[RPBE//rev-vdW-DF2] surface step Ti(CH₃)Br₃* + H* ⟶ TiBr₃* + CH₄* on Al₃Ti(110) terminated by Al: Ea relative to separately adsorbed reactants = 0.73 eV
[RPBE on r2SCAN geometries] uncovered Pt(111) substrate, one impact of a neutral 6.8 eV Xe atom, snapshot at maximum force on the projectile, 30° off normal, 0 K slab, initial line of flight 1.34 and 1.09 Å from two outermost-layer Pt atoms (remark: not checked against measurements; one trajectory, not a mean): E_pot relative to the resting slab plus the isolated projectile = 3.94 eV
[r²SCAN] Mo (Im-3m), in tension along [111], other stresses relaxed (remark: past the first instability in r2SCAN): lowest vibrational frequency of a small supercell strained 22.5% in tension (rigid translations removed, imaginary shown as negative) = -0.60 THz
[harmonic transition-state theory on optB88-vdW//rev-vdW-DF2] dissociation of adsorbed SiH₂Cl₂ into SiHCl₂* and H* on Si-terminated NbSi₂(10-12) (remark: the same calculation in rev-vdW-DF2 missed its lab check on barriers): log10 k_fwd (s⁻¹) at 200 °C = 13.0, log10 k_fwd (s⁻¹) at 300 °C = 13.1, log10 k_fwd (s⁻¹) at 400 °C = 13.1, log10 of the reverse rate coefficient in s⁻¹ per surface site at 300 °C, for unit coverages of the reacting species = 8.6, log10 of the fraction of gas-phase collisions with the surface that lead to reaction at 300 °C = 0.0
[rev-vdW-DF2] atomic Cl adsorbed on Rh(211) precovered with 23.4 Si per nm², 1.07 nm² cell (remark: this method missed its lab check on clean surfaces; the surface itself rearranges; the layer rearranges into a lower form than its reference; an adsorbed state may be short-lived; the layer has a lower arrangement that the search missed): surface binding energy of the adsorbate, Eb (negative if bound) = -3.35 eV, adsorption energy difference from the bare surface (positive if weaker) = 0.53 eV
[transition-state theory on r2SCAN+rVV10] bare TiN(100), reaction [C4H11O3Si]* + Ru(tmm)(CO)3 → [C4H11O3Si]Ru(tmm)(CO)2* + CO (Ru(tmm)(CO)3 = tricarbonyl(trimethylenemethane)ruthenium) at a full inhibitor layer of butyltrihydroxysilane (bound by Si(nBu)(OH)3 → SiC4H11O3* + ½ H2; 5.6 per nm²), 1.78 nm² cell, gas at 10 Pa (remark: not checked against measurements; from a constrained structure, not a true saddle; its electronic state is in doubt; with estimated vibrations): Arrhenius activation energy of the reaction from the adsorbed state at 250 °C = 8.03 eV, log10 of the frequency factor for reaction of the adsorbed molecule in s⁻¹ at 250 °C = 11.3, log10 of the rate constant from the adsorbed state in s⁻¹ at 250 °C = -66.1
[CCSD(T)//PBE0-D3(BJ)] gas-phase reaction NbF5 + SiH4 → NbHF4 + SiH3F (remark: not checked against measurements): single-step enthalpy barrier at 298 K from separated reactants = 72.6 kJ/mol
[r2SCAN+rVV10] bare (110) face of tungsten, trimethylaluminium adsorbed on a full inhibitor layer of butanethiol (bound by BuSH → C4H9* + S* + ½ H2; 2.7 per nm²), 1.48 nm² supercell (remark: not checked against measurements): molecular E_ads, negative for exothermic adsorption = -0.97 eV
[GGA-PBEsol] wurtzite AlN with Mg on 16.7% of the cation sites and Ta on 8.33% of the cation sites, (0001) film at -1% biaxial strain, one quasi-random Al36Mg8Ta4N48 cell, single domain (remark: not checked against measurements): piezoelectric coefficient e33 = 1.64 C/m², piezoelectric coefficient e31 = -0.65 C/m², piezoelectric coefficient e15 = -0.37 C/m², e31,f piezoelectric coefficient of a substrate-clamped film = -1.29 C/m²
[optB88-vdW//rev-vdW-DF2] PH₃ adsorbed on the Si-terminated NiSi₂(111) surface (remark: the same calculation in rev-vdW-DF2 missed its lab check): surface binding energy of the adsorbate, Eb (negative if bound) = -0.38 eV
[CCSD(T)//ωB97X-D3(BJ)] SiF₂⁻ formation through loss of neutral SiH₃O in DEA to gaseous SiF₂(OSiH₃) (remark: not checked against measurements): 0 K thermochemical threshold energy = 3.43 eV
[harmonic transition-state theory on optB88-vdW//rev-vdW-DF2] step NH₃* + I* → NH₂* + HI* on the Ni-terminated δ-Ni₂Si(100) surface (axis setting b < a < c) (remark: the same calculation in rev-vdW-DF2 missed its lab check on barriers): 200 °C forward rate constant per site at unit coverages, log10(k/s⁻¹) = -6.9, 300 °C forward rate constant per site at unit coverages, log10(k/s⁻¹) = -3.6, 400 °C forward rate constant per site at unit coverages, log10(k/s⁻¹) = -1.3, log10 of the reverse rate coefficient in s⁻¹ per surface site at 300 °C, for unit coverages of the reacting species = 9.9
[HSE] hydrogen interstitial near the heterointerface of an amorphous ZrO₂ film on amorphous Al₂O₃, on the a-Al₂O₃ side, 0.6 Å from interface 1, bonds: 1 O at charge +1, 2 Zr at charge -1 (remark: one site in one model; one charge is only metastable; this method missed its lab check): ε(+1/0) − E_VBM, a-ZrO₂ = 5.38 eV, Ec − E(+1/0), amorphous ZrO₂ = -0.32 eV, ε(+1/0) − E_VBM, a-Al₂O₃ = 5.41 eV, Ec − E(+1/0), amorphous Al₂O₃ = 0.03 eV
[transition-state theory on r2SCAN+rVV10] amorphous SiO₂ film surface with an areal OH density of 4.1/nm², H2 adsorbed on a full inhibitor layer of pivalic acid (bound by tBuCOOH + OH* → C5H9O2* + H2O; 2.8 per nm²), 1.45 nm² supercell, gas pressure 10 Pa (remark: this method missed its lab check on layers' densities and losses; one patch of a glass that a learned potential made; the slab has a lower form): base-10 logarithm of the equilibrium fractional coverage of the intact adsorbate at 250 °C, without reactions = -7.3
[ωB97M-V/SMD//B3LYP-D4] acid-hydrolytic rupture of the Si–N linkage of Si(NH₂)₃-NHSiH₃ (a molecular model of silicon nitride) by H₃O⁺ in aqueous media, 1 M etchant plus 3 more explicit water molecules, associative channel, second alternative to the lowest channel identified (remark: this method missed its lab check; ωB97M-V's Si-N barriers are far below those from measured etch rates): activation free energy at 25 °C (largest rise from the reactants or any earlier minimum) = 76.1 kJ/mol
[HSE06 ΔSCF on r2SCAN+rVV10 geometries] monoclinic HfO₂(-111) hydroxylated to 2.3 bridged and 2.3 terminal OH groups/nm², Cl atom (bonded to Hf of the surface; accepting an H bond from O) of reacted Si2Cl6 (split into Cl5Si2 (on Hf and O) and Cl (on Hf)), coverage 0.76 × 10¹⁴ cm⁻² (remark: not checked against measurements; other products may be lower): ΔEB(Cl 2p3/2) relative to Si-bonded Cl in Si₂Cl₆ gas = -3.76 eV
[HSE06 on r2SCAN geometries] amorphous InGaZnO₄ generated with a cooling rate of 3 K/ps, O atom (bonded to 1 Ga and 3 Zn; 3.88 Å from the defect) at interstitial H (charge +1; as a hydroxyl; nearest metals Ga at 2.4 Å, In at 2.6 Å, Zn at 2.7 Å, Zn at 2.7 Å and Ga at 2.9 Å) (remark: such values missed their lab check; a learned potential made the glass): C_Q(¹⁷O) = -2.03 MHz
[r²SCAN] nickel monosilicide (Pnma, no. 62), interstitial H diffusion, highest saddle point along the three-dimensional migration path, H adjacent to 1 Ni and 3 Si (remark: rough, from a coarse k-mesh): relaxation volume = 3.3 Å³
[r2SCAN-D4//ωB97X-D3(BJ)] gas-phase dipolar dissociation e⁻ + GeH₂(SiH₃) → GeH₂⁻ + SiH₃⁺ + e⁻ (remark: not checked against measurements): 0 K thermochemical threshold energy = 9.23 eV
[RPBE//rev-vdW-DF2] reaction between surface-bound Ta(CH₃O)₂ and one hydrogen adatom to give Ta(CH₃O) and CH₃OH, both adsorbed, on the N-terminated (10-11) face of epsilon-phase TaN (remark: this method puts whole depositions too far uphill): reaction energy with each species adsorbed separately = 1.55 eV
[rev-vdW-DF2] reaction Cu(acac)2(g) + 4 Al(CH3)3(g) → CuAl2(s) + 2 Al(acac)(CH3)2(g) + 8/3 CH3CCH(g) + 20/3 H2(g), acac: acetylacetonate (remark: this method missed its lab check, putting depositions too far uphill): reaction energy without zero-point or thermal corrections = 1.84 eV, Gibbs free energy of reaction at 200 °C and 1 bar partial pressure of each gas = -2.15 eV, Gibbs free energy of reaction at 300 °C and 1 bar partial pressure of each gas = -2.76 eV, Gibbs free energy of reaction at 400 °C and 1 bar partial pressure of each gas = -3.38 eV
[LDA] ZrO₂ in the monoclinic P21/c phase, coherent with the (001) plane of the polar phase at -3% biaxial strain, in its own most stable orientation (remark: not checked against measurements): total energy difference with respect to the Pca2_1 ferroelectric film = -28.7 meV per formula unit
[LDA on rescaled PBEsol geometries] tungsten disilicide, (310) face, C11b structure, unreconstructed, vicinal to (110) (remark: not checked against measurements): specific surface energy = 2.90 J m⁻²
[r2SCAN+rVV10//rev-vdW-DF2] dissociation of adsorbed SiI₂ into SiI* and I* on Si-terminated TaSi₂(10-12) (remark: the same calculation in rev-vdW-DF2 missed its lab check): energy barrier for the surface reaction from the adsorbed initial state = 0.01 eV, Ea,app (from the gas-phase reactant) = -2.54 eV